With HSE06+D3(BJ), we obtain for HfSn2S6 (R-3) (at 2 GPa) a calculated smallest direct gap of 1.764 eV.